Computed values

compound & symmetry & system & method & atomic volume [A^3/atom] \\
\hline
VMo2S3Se3 & P3m1 & - & optB88-vdW & 20 \\
MgGa2GeN4 & Pmm2 & -2% (001) biaxial strain & DFT-PBEsol & 11 \\